Computed values

Compound & Case & Method & Remark & Isotropic hyperfine coupling constant of ¹⁷⁷Hf [MHz] & Axial part (A∥ − A_iso)/2 of the ¹⁷⁷Hf hyperfine tensor [MHz] \\
\hline
monoclinic HfO2 & carbon replacing oxygen (C_O), charge -1, spin 1/2, on the O site with 4 Hf at a mean 2.20 Å, about C1 symmetry, nucleus: Hf with 6 O at 2.04 to 2.27 Å and 1 C at 2.27 Å, 2.27 Å from the atom with the most spin & PBEsol on HSE06 geometries & this charge is never the stable one; the isotropic part lacks core polarization & 108 & 17.1 \\